Relaxed structures from a DFT study of an In vacancy near the interface of Al2O3 on In0.5Ga0.5As(110)

They can include metastable forms and reference structures, such as a clean host or a free molecule. Learned potentials proposed many of the starting structures, and made any amorphous part.

A periodic cell (Al60As54Ga30H4In23O90, charge -1), relaxed in r2SCAN:
261
Lattice="11.849 0 0 0 12.4576 0 0.4713 -0.3127 30.4117" pbc="T T T"
As 7.345 8.404 0.123
As 1.56 8.266 0.248
As 1.565 0.118 0.362
As 7.633 4.371 0.449
Ga 8.947 10.124 0.707
As 7.839 0.037 0.792
Ga 2.805 6.105 0.835
Ga 8.88 6.615 0.763
Ga 2.61 10.376 0.865
Ga 8.839 2.333 1.116
Ga 2.609 2.136 1.31
As 1.306 4.218 1.781
H 8.693 12.409 2.037
In 0.092 8.183 2.447
In 6.084 8.372 2.424
In 11.782 0.151 2.469
As 10.438 6.026 2.518
In 6.035 4.264 2.579
As 4.486 6.333 2.598
As 4.358 10.343 2.582
As 10.423 10.34 2.646
In 5.946 12.375 2.635
As 4.577 2.086 2.698
As 10.547 2.462 2.78
As 1.81 4.194 4.264
As 1.666 0.039 4.544
Ga 9.007 6.298 4.501
Ga 8.957 2.052 4.603
As 7.646 4.186 4.638
Ga 3.142 6.289 4.625
As 1.688 8.298 4.569
As 7.597 8.341 4.575
As 7.587 -0.027 4.689
Ga 3.114 2.08 4.68
Ga 3.001 10.399 4.651
Ga 8.977 10.384 4.659
In 11.902 4.152 6.359
In 0.112 0.016 6.648
As 10.331 6.236 6.622
In 11.949 8.29 6.642
As 10.333 2.065 6.677
In 6.037 4.167 6.685
As 4.429 6.23 6.719
In 6.011 8.319 6.652
As 4.398 10.387 6.698
As 10.372 10.383 6.698
In 6.007 -0.006 6.756
As 4.429 2.091 6.762
As 1.629 4.147 8.581
Ga 3.018 6.208 8.73
Ga 9.012 6.207 8.733
As 1.673 8.295 8.745
As 7.643 8.289 8.724
Ga 3.041 10.369 8.745
Ga 8.997 10.38 8.744
As 1.684 -0.004 8.757
As 7.638 0.003 8.81
Ga 3.019 2.093 8.786
Ga 9.011 2.081 8.77
As 7.631 4.141 8.779
In 11.948 -0.018 10.839
In 11.966 4.126 10.756
As 4.422 6.19 10.773
As 10.357 6.199 10.841
In 6.037 8.256 10.796
In 11.946 8.291 10.835
As 4.463 10.352 10.764
As 10.333 10.364 10.825
In 6.016 0.005 10.873
As 4.402 2.066 10.868
As 10.35 2.064 10.86
In 6.03 4.124 10.855
Ga 3.089 6.192 12.832
Ga 3.15 10.342 12.833
Ga 8.891 10.373 12.829
As 1.742 -0.069 12.902
Ga 8.966 2.054 12.925
As 1.735 4.113 12.868
Ga 8.983 6.187 12.916
As 7.592 8.242 12.918
As 1.74 8.281 12.883
As 7.566 0.013 12.99
Ga 3.091 2.028 12.978
As 7.585 4.129 12.981
In 11.842 -0.11 14.847
As 10.248 10.296 14.844
As 10.447 2.059 14.924
In 11.942 8.336 14.928
As 4.564 10.4 14.855
In 12.038 4.111 14.982
As 4.352 6.17 14.954
As 10.424 6.182 14.962
In 5.989 8.219 15.013
As 4.429 1.998 15.133
In 5.972 4.091 15.082
In 6.23 0.002 15.296
Ga 2.602 6.445 16.683
Ga 3.02 10.309 16.725
As 1.588 -0.105 16.919
As 7.894 3.863 16.944
Ga 8.927 10.269 16.926
Ga 2.787 2.009 17.006
Ga 9.016 6.039 16.975
As 7.564 8.069 17.149
As 1.381 8.48 17.142
Ga 9.533 1.83 17.215
As 1.478 4.239 17.294
As 7.816 -0.003 17.437
H 3.983 10.431 17.976
H 7.163 3.982 18.264
O 3.585 6.595 18.322
O 10.335 9.942 18.285
O 10.78 2.747 18.424
O 9.973 5.499 18.835
O 3.401 1.408 18.889
Al 11.312 4.36 19.045
O 10.45 0.408 19.086
O 4.995 4.014 19.135
Al 10.997 11.286 19.213
Al 2.106 0.096 19.281
Al 3.801 5.234 19.392
Al 3.869 7.799 19.576
Al 7.046 8.403 19.605
O 5.165 8.984 19.572
Al 9.752 9.05 19.724
O 8.061 9.828 19.682
O 0.809 11.123 19.73
O 8.767 7.611 19.859
Al 11.149 1.758 19.953
Al 4.031 2.629 19.99
O 6.28 11.512 20.068
O 2.79 4.033 20.227
Al 9.01 5.978 20.241
O 1.103 1.313 20.264
Al 4.866 10.567 20.338
O 3.211 11.238 20.256
O 5.944 2.241 20.413
Al 6.253 3.958 20.397
O 0.739 5.662 20.435
O 2.313 8.319 20.357
O 7.358 5.333 20.528
O 4.533 6.448 20.514
Al 1.903 10.061 20.549
O 10.924 3.555 20.708
O 11.299 8.481 20.672
Al 6.324 0.618 20.768
O 10.083 10.674 20.774
Al 8.122 11.146 20.771
Al 0.807 7.345 20.92
O 8.052 0.47 21.127
O 6.703 7.897 21.379
Al 1.683 4.567 21.497
Al 5.946 6.269 21.599
O 10.671 1.156 21.705
O 3.553 2.087 21.673
Al 1.859 1.728 21.792
O 5.46 4.447 21.918
O 9.832 5.884 21.866
Al 11.192 9.887 21.985
O 5.245 0.349 22.081
O 4.987 10.128 22.109
Al 10.212 4.147 22.228
O 1.205 9.904 22.165
Al 9.012 1.36 22.25
O 7.776 10.421 22.395
O 1.139 3.148 22.511
Al 6.467 9.198 22.548
O 8.741 3.097 22.613
O 2.643 5.378 22.734
O 0.582 7.025 22.735
O 1.414 0.45 22.965
Al 4.827 1.905 23.005
Al 10.638 7.09 23.014
Al 11.464 0.365 23.068
O 5.21 6.542 23.168
O 10.426 8.817 23.186
O 11.048 11.18 23.304
Al 4.763 11.547 23.254
Al 4.349 4.969 23.355
O 8.95 0.381 23.726
O 11.137 4.342 23.706
Al 1.99 9.602 23.732
O 2.91 8.112 23.836
O 6.458 1.9 23.897
Al 1.979 6.553 23.938
Al 7.977 11.322 23.95
O 4.283 3.351 24.046
Al 7.589 3.245 24.129
O 4.078 0.68 24.159
O 6.158 8.678 24.182
O 3.227 10.832 24.151
O 6.279 11.635 24.184
Al 0.461 2.94 24.281
O 11.183 1.505 24.375
Al 4.548 7.588 24.41
Al 2.336 0.52 24.5
O 10.133 6.65 24.638
Al 10.735 9.975 24.61
O 6.888 4.691 24.669
O 3.632 5.957 24.925
O 0.705 9.595 24.906
O 2.058 2.201 24.966
O 8.887 10.217 24.96
Al 6.024 0.585 25.31
Al 9.5 1.231 25.254
Al 11.235 5.28 25.266
O 8.824 2.879 25.359
O 0.931 6.307 25.419
Al 3.711 2.722 25.583
O 12.062 3.773 25.843
Al 6.578 8.447 25.902
O 7.747 0.427 25.989
Al 3.35 11.012 26.005
O 2.062 -0.233 26.053
O 7.548 6.948 26.078
O 4.853 8.088 26.128
Al 9.298 6.971 26.188
O 5.027 1.741 26.345
Al 6.86 5.256 26.305
O 4.981 11.43 26.291
O 10.805 10.26 26.383
O 3.005 3.927 26.737
Al 3.807 5.547 26.665
O 10.243 5.594 26.788
O 2.565 9.637 26.78
Al 0.698 9.855 26.764
Al 9.004 10.043 26.791
O 10.112 1.408 26.89
O 7.158 9.763 26.914
O 5.395 5.378 27.128
Al 9.017 3 27.182
Al 1.32 3.587 27.184
Al 1.203 6.718 27.184
O 9.476 8.319 27.293
O 2.921 6.898 27.447
O 7.766 4.268 27.485
Al 3.761 8.505 27.505
O 12.176 8.191 27.578
Al 5.79 10.687 27.692
Al 7.964 0.299 27.769
Al 1.776 0.245 27.902
O 0.99 1.956 27.879
O 0.78 5.147 28.003
O 0.607 11.301 27.956
O 9.106 11.408 27.96
Al 4.978 1.148 28.107
O 3.443 0.408 28.22
O 6.314 -0.173 28.307
Al 11.104 1.781 28.299
O 8.056 1.959 28.304
O 10.421 3.447 28.373
Al 10.87 5.148 28.398
O 4.762 9.53 28.452
Al 10.696 8.2 28.637
Al 10.8 11.394 28.727
Al 6.947 3.288 28.853
O 5.424 2.543 28.996
O 10.865 0.531 29.422
O 10.529 6.567 29.361
O 10.617 9.76 29.484
H 3.879 5.264 29.895

A periodic cell (Al60As54Ga30H4In23O90, net moment 1 μB), relaxed in r2SCAN:
261
Lattice="11.849 0 0 0 12.4576 0 0.4713 -0.3127 30.4117" pbc="T T T"
As 1.815 8.245 0.048
As 1.649 12.45 0.301
Ga 3.299 6.197 0.416
As 7.865 4.16 0.452
Ga 8.715 6.562 0.555
Ga 8.744 9.935 0.604
Ga 9.202 1.896 0.722
Ga 2.866 2.117 0.82
Ga 2.824 10.342 0.782
As 7.845 12.261 0.89
H 8.699 12.205 2.138
In 0.688 8.095 2.351
In 6.012 8.205 2.418
In 6.147 4.184 2.498
In 0.366 0.252 2.565
As 4.491 2.128 2.635
As 10.641 2.299 2.625
As 4.43 6.145 2.605
As 10.133 7 2.571
As 10.167 9.542 2.586
As 4.422 10.29 2.615
In 5.889 12.414 2.703
As 1.568 4.102 4.266
Ga 9.105 2.014 4.573
As 7.72 4.113 4.595
Ga 3.035 2.179 4.707
Ga 3.079 5.994 4.684
Ga 8.925 6.294 4.718
As 1.818 8.18 4.673
As 7.421 8.24 4.666
Ga 8.879 10.207 4.678
Ga 3.103 10.299 4.704
As 1.794 12.405 4.705
As 7.654 12.399 4.654
In 0.205 4.092 6.501
In 11.934 -0.044 6.701
As 4.468 2.032 6.733
As 10.384 2.051 6.698
In 6.106 4.088 6.699
As 4.434 6.101 6.742
As 10.38 6.143 6.704
In 11.932 8.239 6.663
As 10.344 10.319 6.671
In 6.074 -0.044 6.758
In 5.937 8.219 6.8
As 4.447 10.352 6.757
As 1.659 4.084 8.725
As 1.702 8.241 8.736
As 1.693 -0.045 8.779
As 7.66 -0.047 8.831
Ga 3.064 2.042 8.798
Ga 9.035 2.024 8.791
As 7.664 4.086 8.807
Ga 3.045 6.133 8.773
Ga 9.032 6.16 8.795
As 7.659 8.232 8.778
Ga 3.045 10.336 8.782
Ga 9.006 10.324 8.761
As 4.446 6.156 10.805
In 11.975 8.251 10.841
As 4.474 10.317 10.788
As 10.358 10.324 10.825
In 6.032 -0.035 10.898
In 11.965 -0.049 10.873
As 4.424 2.022 10.885
As 10.357 2.021 10.893
In 6.044 4.083 10.881
In 11.974 4.077 10.86
As 10.381 6.162 10.883
In 6.049 8.224 10.852
Ga 8.91 10.349 12.835
As 1.759 -0.092 12.926
As 1.758 4.086 12.932
Ga 3.108 6.165 12.864
As 1.756 8.252 12.894
Ga 3.159 10.316 12.859
As 7.58 -0.018 13.006
Ga 3.11 2.002 13.003
Ga 8.972 2.027 12.966
As 7.597 4.105 13.005
Ga 8.992 6.163 12.95
As 7.612 8.224 12.953
As 10.262 10.289 14.844
In 11.851 -0.113 14.863
In 11.938 8.319 14.925
As 4.566 10.386 14.879
As 10.45 2.046 14.972
In 12.043 4.096 15.029
As 4.375 6.161 14.976
As 10.428 6.165 14.988
In 6 8.212 15.041
As 4.449 1.995 15.146
In 6 4.083 15.124
In 6.229 -0.011 15.305
Ga 2.611 6.46 16.683
Ga 3.005 10.312 16.737
As 1.601 -0.084 16.927
Ga 8.923 10.272 16.914
Ga 2.799 2.034 17.011
As 7.92 3.84 16.985
Ga 9.021 6.029 17.006
As 1.366 8.483 17.139
As 7.576 8.067 17.166
Ga 9.59 1.784 17.299
As 1.501 4.263 17.316
As 7.813 -0.014 17.434
H 3.961 10.42 17.995
H 7.167 3.983 18.294
O 3.583 6.642 18.324
O 10.334 9.989 18.277
O 10.812 2.817 18.455
O 3.403 1.448 18.896
O 9.979 5.542 18.855
O 10.466 0.484 19.041
O 4.979 4.064 19.133
Al 11.344 4.434 19.087
Al 10.986 11.344 19.194
Al 2.105 0.144 19.289
Al 3.787 5.282 19.396
Al 3.866 7.846 19.574
Al 7.045 8.437 19.609
O 5.168 9.024 19.574
Al 9.744 9.1 19.714
O 8.05 9.868 19.675
O 0.792 11.18 19.731
O 8.769 7.657 19.879
Al 11.169 1.82 19.964
Al 4.024 2.68 19.99
O 6.269 11.562 20.064
O 2.777 4.079 20.235
O 1.109 1.362 20.277
Al 9.007 6.022 20.254
O 2.301 8.368 20.347
Al 4.856 10.611 20.323
O 3.201 11.283 20.253
O 5.938 2.295 20.407
Al 6.246 4.013 20.384
O 0.716 5.701 20.412
O 7.351 5.384 20.534
O 4.522 6.496 20.52
Al 1.888 10.11 20.536
O 10.953 3.605 20.742
O 11.289 8.54 20.661
Al 6.318 0.672 20.754
O 10.07 10.742 20.755
Al 8.103 11.196 20.753
Al 0.792 7.394 20.891
O 8.049 0.523 21.106
O 6.698 7.943 21.384
Al 1.659 4.609 21.498
Al 5.941 6.316 21.601
O 10.671 1.194 21.696
O 3.551 2.139 21.678
Al 1.859 1.785 21.806
O 5.449 4.494 21.914
O 9.835 5.923 21.876
Al 11.177 9.953 21.967
O 5.251 0.411 22.079
O 4.975 10.181 22.1
Al 9.01 1.405 22.233
O 1.186 9.967 22.152
Al 10.223 4.191 22.255
O 7.758 10.481 22.385
O 1.143 3.199 22.539
Al 6.455 9.25 22.538
O 8.748 3.139 22.613
O 2.625 5.441 22.715
O 0.573 7.082 22.706
O 1.419 0.491 22.965
Al 4.826 1.972 22.998
Al 10.633 7.152 22.998
Al 11.471 0.423 23.067
O 5.202 6.592 23.17
O 10.419 8.881 23.174
Al 4.762 11.602 23.233
Al 4.325 5.027 23.333
O 11.031 11.243 23.293
O 8.932 0.436 23.716
O 11.134 4.37 23.747
Al 1.962 9.665 23.713
O 2.893 8.185 23.821
O 6.451 1.963 23.896
Al 1.963 6.622 23.911
Al 7.953 11.38 23.938
O 4.273 3.416 24.047
Al 7.596 3.299 24.115
O 3.205 10.896 24.136
O 4.099 0.729 24.164
O 6.136 8.739 24.175
O 6.256 11.678 24.194
Al 0.477 2.989 24.34
O 11.184 1.552 24.387
Al 4.529 7.654 24.397
Al 2.354 0.552 24.49
O 10.134 6.71 24.618
Al 10.713 10.039 24.592
O 6.925 4.753 24.661
O 3.6 6.035 24.903
O 0.693 9.681 24.909
O 8.859 10.271 24.949
O 2.068 2.223 24.964
Al 9.5 1.275 25.235
Al 5.994 0.66 25.28
Al 11.242 5.329 25.279
O 8.82 2.919 25.356
O 0.906 6.407 25.39
Al 3.687 2.794 25.582
O 12.118 3.848 25.901
Al 6.552 8.52 25.894
O 2.058 -0.208 26.049
O 7.712 0.472 25.972
Al 3.332 11.022 25.974
O 7.516 7.018 26.063
Al 9.265 7.034 26.134
O 4.818 8.193 26.122
O 5.014 1.814 26.348
Al 6.848 5.316 26.292
O 4.933 11.489 26.314
O 10.772 10.344 26.365
Al 3.78 5.617 26.629
O 2.991 4.002 26.726
O 10.173 5.643 26.754
O 2.522 9.71 26.823
Al 0.654 9.961 26.764
Al 8.98 10.117 26.775
O 10.071 1.409 26.89
O 7.133 9.833 26.918
O 5.369 5.453 27.08
Al 1.18 6.835 27.134
Al 8.98 3.057 27.16
Al 1.343 3.69 27.344
O 9.447 8.382 27.251
O 2.901 6.966 27.424
O 7.73 4.319 27.495
Al 3.739 8.57 27.521
O 12.148 8.292 27.578
Al 7.925 0.354 27.736
Al 5.763 10.75 27.695
Al 1.759 0.321 27.82
O 0.935 1.959 27.817
O 0.711 5.318 27.968
O 0.504 11.448 27.976
O 9.072 11.472 27.986
Al 4.967 1.227 28.091
Al 11.08 1.851 28.241
O 6.285 -0.11 28.313
O 3.395 0.571 28.262
O 8.04 2.002 28.289
O 10.409 3.509 28.317
Al 10.824 5.224 28.349
O 4.734 9.604 28.482
Al 10.652 8.262 28.587
Al 10.721 11.473 28.797
Al 6.968 3.338 28.883
O 5.44 2.583 29.049
O 10.455 6.632 29.333
O 10.72 0.702 29.508
O 10.547 9.796 29.479
H 4.922 5.962 29.763
As 2.47 3.826 30.177
As 7.566 7.954 30.408

A periodic cell (Al60As54Ga30H4In23O90, net moment 1 μB), relaxed in r2SCAN:
261
Lattice="11.849 0 0 0 12.4576 0 0.4713 -0.3127 30.4117" pbc="T T T"
As 7.384 8.25 0.183
As 1.633 8.257 0.189
As 1.595 0.036 0.346
As 7.801 4.155 0.432
Ga 3.027 6.14 0.544
As 1.423 4.221 0.605
Ga 8.922 6.426 0.709
Ga 8.929 10.037 0.728
Ga 9.128 1.95 0.776
Ga 2.691 10.338 0.822
As 7.761 12.308 0.807
Ga 2.662 2.154 0.996
H 8.557 12.309 2.096
In 0.256 8.163 2.42
In 6.052 8.232 2.439
In 0.079 0.044 2.513
In 6.111 4.191 2.486
As 4.464 2.138 2.648
As 10.622 2.362 2.642
As 10.49 6.076 2.552
As 4.428 6.201 2.588
As 4.393 10.289 2.587
As 10.45 10.271 2.635
In 5.856 12.41 2.669
As 1.572 4.13 4.268
Ga 9.066 2.014 4.535
As 1.722 -0.016 4.599
As 7.609 -0.039 4.649
As 7.656 4.101 4.61
Ga 3.056 6.067 4.635
Ga 9.056 6.155 4.584
As 1.74 8.221 4.595
As 7.637 8.248 4.552
Ga 8.993 10.315 4.638
Ga 3.016 2.137 4.682
Ga 3.045 10.317 4.657
In 0.186 4.106 6.498
In 0.102 8.248 6.636
In 6.048 8.235 6.646
In 0.116 -0.014 6.664
In 6.04 -0.025 6.739
As 4.427 2.057 6.735
As 10.365 2.065 6.672
In 6.057 4.109 6.689
As 4.435 6.174 6.694
As 10.37 6.166 6.686
As 4.455 10.344 6.686
As 10.37 10.355 6.689
As 1.673 4.111 8.707
Ga 3.061 6.168 8.743
As 1.694 8.259 8.731
As 7.647 8.253 8.738
Ga 3.072 10.327 8.735
Ga 9 10.339 8.745
As 1.706 -0.041 8.757
As 7.643 -0.027 8.81
Ga 3.061 2.046 8.801
Ga 9.028 2.038 8.76
As 7.642 4.105 8.786
Ga 9.02 6.169 8.771
In 11.968 -0.041 10.844
In 11.975 4.1 10.835
As 4.444 6.174 10.791
In 6.049 8.238 10.821
In 11.967 8.269 10.83
As 4.473 10.334 10.765
As 10.346 10.345 10.816
In 6.032 -0.022 10.886
As 4.423 2.041 10.887
As 10.357 2.039 10.863
In 6.046 4.099 10.872
As 10.369 6.182 10.863
Ga 3.155 10.327 12.836
Ga 8.907 10.357 12.83
As 1.75 -0.081 12.909
Ga 8.979 2.037 12.944
As 1.748 4.099 12.919
Ga 3.102 6.177 12.85
Ga 8.992 6.175 12.938
As 7.605 8.235 12.931
As 1.747 8.266 12.884
As 7.58 -0.004 12.997
Ga 3.103 2.012 12.998
As 7.599 4.116 12.993
As 10.256 10.296 14.843
In 11.849 -0.11 14.855
In 11.941 8.331 14.925
As 4.566 10.397 14.853
As 10.448 2.052 14.953
In 12.036 4.106 15.02
As 4.368 6.17 14.964
As 10.425 6.179 14.98
In 5.997 8.22 15.026
As 4.441 2.004 15.141
In 5.995 4.091 15.108
In 6.226 -0.001 15.295
Ga 2.608 6.461 16.684
Ga 3.018 10.321 16.723
As 1.6 -0.085 16.917
Ga 8.918 10.273 16.918
Ga 2.793 2.034 17.011
As 7.911 3.851 16.968
Ga 9.012 6.039 16.996
As 1.378 8.494 17.134
As 7.564 8.075 17.159
Ga 9.572 1.793 17.277
As 1.49 4.263 17.309
As 7.805 -0.009 17.43
H 3.985 10.44 17.969
H 7.153 3.99 18.272
O 3.582 6.632 18.324
O 10.325 9.979 18.28
O 10.801 2.801 18.439
O 9.969 5.535 18.846
O 3.397 1.441 18.891
O 10.456 0.466 19.043
O 4.982 4.053 19.135
Al 11.326 4.417 19.074
Al 10.98 11.33 19.203
Al 2.1 0.13 19.282
Al 3.791 5.273 19.397
Al 3.858 7.837 19.578
Al 7.034 8.435 19.612
O 5.157 9.019 19.577
Al 9.737 9.089 19.719
O 8.046 9.863 19.682
O 0.791 11.166 19.726
O 8.756 7.649 19.864
Al 11.157 1.804 19.956
Al 4.022 2.668 19.989
O 6.265 11.551 20.071
O 2.776 4.071 20.229
Al 8.996 6.016 20.246
O 3.197 11.269 20.249
O 1.101 1.349 20.267
O 2.293 8.355 20.35
Al 4.853 10.602 20.338
O 5.934 2.281 20.412
Al 6.242 3.999 20.396
O 0.712 5.692 20.42
O 7.345 5.373 20.532
O 4.519 6.487 20.521
Al 1.882 10.097 20.541
O 10.93 3.591 20.725
O 11.282 8.526 20.664
Al 6.313 0.659 20.767
O 10.068 10.727 20.764
Al 8.1 11.182 20.77
Al 0.785 7.382 20.906
O 8.044 0.509 21.115
O 6.692 7.935 21.387
Al 1.662 4.602 21.495
Al 5.935 6.308 21.606
O 10.667 1.178 21.691
O 3.547 2.129 21.674
Al 1.856 1.766 21.795
O 5.443 4.485 21.918
O 9.82 5.921 21.868
Al 11.173 9.933 21.977
O 5.24 0.395 22.087
O 4.972 10.17 22.111
Al 9.009 1.391 22.24
Al 10.204 4.187 22.235
O 1.184 9.95 22.158
O 7.757 10.466 22.399
O 1.135 3.184 22.518
O 8.74 3.127 22.608
Al 6.452 9.238 22.551
O 2.621 5.424 22.724
O 0.564 7.067 22.72
O 1.412 0.485 22.965
Al 4.818 1.955 23.003
Al 10.621 7.134 23.009
Al 11.464 0.402 23.06
O 5.195 6.581 23.175
O 10.412 8.862 23.18
Al 4.323 5.014 23.345
O 11.031 11.222 23.301
Al 4.752 11.59 23.251
O 8.937 0.419 23.72
O 11.127 4.381 23.712
Al 1.963 9.649 23.723
O 2.89 8.165 23.832
O 6.449 1.948 23.899
Al 1.961 6.604 23.925
O 4.272 3.4 24.05
Al 7.956 11.365 23.957
Al 7.596 3.284 24.118
O 3.201 10.882 24.147
O 4.077 0.724 24.165
O 6.136 8.723 24.186
O 6.256 11.673 24.197
Al 0.457 2.981 24.288
O 11.179 1.542 24.369
Al 4.527 7.636 24.411
Al 2.335 0.553 24.499
O 10.117 6.697 24.634
Al 10.713 10.017 24.604
O 6.925 4.742 24.654
O 3.599 6.01 24.917
O 0.691 9.655 24.915
O 2.052 2.232 24.974
O 8.861 10.252 24.965
Al 9.508 1.259 25.244
Al 6.014 0.648 25.29
Al 11.224 5.326 25.264
O 8.825 2.902 25.353
O 0.907 6.371 25.403
Al 3.701 2.768 25.585
O 12.063 3.82 25.847
Al 6.556 8.501 25.906
O 7.732 0.449 25.974
Al 3.323 11.027 25.991
O 2.046 -0.204 26.055
O 7.53 7.004 26.078
O 4.823 8.16 26.132
Al 9.281 7.022 26.181
O 5.024 1.788 26.346
Al 6.857 5.303 26.287
O 4.937 11.455 26.311
O 10.775 10.305 26.376
O 2.995 3.97 26.742
Al 3.785 5.596 26.652
O 10.226 5.649 26.785
O 2.522 9.698 26.827
Al 0.655 9.928 26.777
Al 8.987 10.089 26.798
O 10.107 1.412 26.889
O 7.138 9.811 26.932
O 5.379 5.423 27.081
Al 8.995 3.041 27.161
Al 1.314 3.642 27.203
Al 1.182 6.788 27.158
O 9.455 8.363 27.305
O 2.9 6.948 27.437
O 7.747 4.308 27.479
Al 3.737 8.553 27.523
O 12.153 8.253 27.59
Al 7.928 0.33 27.746
Al 5.758 10.726 27.701
Al 1.761 0.307 27.854
O 0.96 1.988 27.863
O 0.769 5.22 27.971
O 0.509 11.435 27.972
O 9.085 11.457 27.99
Al 4.966 1.208 28.103
O 3.405 0.528 28.242
O 6.286 -0.13 28.309
Al 11.088 1.845 28.275
O 8.038 1.987 28.268
O 10.404 3.494 28.329
Al 10.875 5.189 28.381
O 4.739 9.57 28.486
Al 10.674 8.238 28.641
Al 10.735 11.472 28.806
Al 6.954 3.323 28.852
O 5.427 2.586 29.019
O 10.532 6.592 29.37
O 10.723 0.685 29.517
O 10.592 9.801 29.503
H 4.472 5.745 29.729
